Computed values

Formula & Symmetry & Functional & Remark & Result \\
\hline
TiPdPtAu & I-4m2, No. 119 & SevenNet-0 (machine-learned potential) & - & G$_{Hill}$ 44.68 GPa; Young's modulus (Voigt–Reuss–Hill average) 124.4 GPa; C11 232.8 GPa; C12 175.6 GPa; C13 171.9 GPa; C33 220.1 GPa \\
TiPdCoGa & F-43m, No. 216 & HSE12s & without LO-TO splitting & highest phonon wavenumber at q = 0 (without LO–TO splitting) 256 cm-1 \\
ZrPdIn$_2$ & P4/mmm, No. 123 & PET-MAD-S 1.6 (machine-learned potential) & - & bulk modulus 104 GPa \\
Mn$_2$Ge$_2$STe$_3$ & R3m, No. 160 & PBEsol & not the ground state & net spin moment 1.19 μB/atom \\